compound, symmetry, system, functional, substitution energy E_sub [eV]
lithium titanium oxide (LiTiO₂), No. 123, "H-on-O substitution (H(O)) (next to 4 Li and 2 Ti), substitution level 1/16", PBE, 5.06